DFT results

We ran r²SCAN on MnFeCo₂Ir₂Ga₂ [P-4m2] and found that its log moment slope with log volume is 0.57 and its hydrostatic bulk modulus is 210 GPa.